DFT results

With r²SCAN shifted to the HSE06 gap, we obtain for Na2LiCe3S6 (space group C2/m) a long-wavelength refractive index of 2.10, a high-frequency relative permittivity of 4.43, a RI at 589 nm of 2.18, a birefringence Δn at long wavelengths of 0.119, a Δn at 589 nm of 0.146 and an Abbe number Vd of 16.